Simulation summary

Calculations on a surface Co atom (bonded to 9 Co, and to Al of the adsorbate; level with the adsorbate-free surface's top heavy atom; one of 3 alike) beside reacted AlHMe2 (split into CH3Al (on Co), H (on Co) and CH3 (on Co)) on bare (0001)-oriented cobalt surface (coverage = 1.19/nm2) with r2SCAN ΔSCF on r2SCAN+rVV10 geometries (remark: its lab check passed, but had no case like this; its calibration, in a metal, may not carry over; other products may be lower; about the mean of a spin-split line) yield a Co 2p3/2 core-level binding energy relative to E_F (calibrated against one experimental peak) of 778.40 eV.